Calculated properties

Q: What does DFT (r2SCAN) give for P bound to the Al vacancy in RuAl (Pm-3m) (remark: not checked against measurements; the lone vacancy reconstructs, with one Ru atom moved from its own site to a site of Al)?
A: The common logarithm of the vacancy content per matrix atom that puts half of the P in P–vacancy complexes at 100 °C is -92.2, the common logarithm of the vacancy content per matrix atom that puts half of the P in P–vacancy complexes at 400 °C is -51.0 and the common logarithm of the vacancy content per matrix atom that puts half of the P in P–vacancy complexes at 800 °C is -31.9.

Task: estimate the r²SCAN+rVV10 on rescaled r²SCAN geometries result for P bound to the Al vacancy in IrAl (Pm-3m) (remark: not checked against measurements; the real crystal is probably full of vacancies, unlike this ideal one; the small cell strains the interstitial, raising its energy).
Answer: common logarithm of the vacancy content per matrix atom that puts half of the P in P–vacancy complexes at 100 °C -63.0, common logarithm of the vacancy content per matrix atom that puts half of the P in P–vacancy complexes at 400 °C -35.2 and common logarithm of the vacancy content per matrix atom that puts half of the P in P–vacancy complexes at 800 °C -22.3

Q: What does RPBE on rescaled r²SCAN geometries give for P trapped at a vacancy in Ir (Fm-3m) (remark: not checked against measurements; the small cell strains the interstitial, raising its energy)?
A: The common logarithm of the vacancy content per matrix atom that puts half of the P in P–vacancy complexes at 100 °C is -47.7, the common logarithm of the vacancy content per matrix atom that puts half of the P in P–vacancy complexes at 400 °C is -27.4 and the common logarithm of the vacancy content per matrix atom that puts half of the P in P–vacancy complexes at 800 °C is -18.1.

Q: What does r²SCAN+rVV10 on rescaled r²SCAN geometries give for P bound to the Si vacancy in NiSi (Pnma) (remark: not checked against measurements)?
A: The common logarithm of the vacancy content per matrix atom that puts half of the P in P–vacancy complexes at 100 °C is -60.5, the common logarithm of the vacancy content per matrix atom that puts half of the P in P–vacancy complexes at 400 °C is -33.7 and the common logarithm of the vacancy content per matrix atom that puts half of the P in P–vacancy complexes at 800 °C is -21.3.